* α-cristobalite SiO2(101) with 4.9 single silanols per nm², etch step (*NH)2(*O)SiF + HCl(g) → (*NH)(*O)SiClF···*NH2 (HCl adding across the Si-N back bond; NH in place of two of the site's O neighbours), 1.63 nm² cell: ωB97M-V//r2SCAN+rVV10 with a CCSD(T) cluster correction (remark: not checked against measurements) adsorption energy before reaction (negative if bound) -0.26 eV, reaction energy relative to the separated reactants 0.10 eV
* otherwise H-terminated Si(001)-(2×1), reaction Al(CH3)3(g) → Al(CH3)2* + CH3* (dissociative adsorption) at the two atoms of one dimer (bare Si and bare Si), A_cell = 2.36 nm²: rev-vdW-DF2//r2SCAN+rVV10 (remark: not checked against measurements) reactant adsorption energy (negative if bound) -0.84 eV, reaction energy ΔE (separated reactants → product) -2.56 eV